Simulation summary

When MnFeCoNi (P4mm) is calculated with r²SCAN, the heat of formation is -0.20 eV per atom.
When Ho2CuGe4O12 (P-1) is calculated with GGA-PBE, the heat of formation is -2.06 eV per atom.